Computed values

crystal & case & method & final-state length of the newly formed Ga–Cl bond [Å] \\
\hline
clean (110) facet of GaP & etch step *GaCl2 + Cl2(g) → *GaCl2-Cl + Cl (on 1 P), where Cl is shared with Ga (Cl2 splitting its Cl-Cl bond; once the site has reacted with 2 Cl2), cell area 1.25 nm² & r²SCAN+rVV10 & 2.39 \\